Calculated properties

* BiAgO2 (No. 12), (010) facet, 7.1 Å slab: HSE06 theoretical smallest direct gap 2.815 eV
* NbSnS4 (No. 156): rev-vdW-DF2 lattice constant a 3.523 Å, lattice constant c 11.84 Å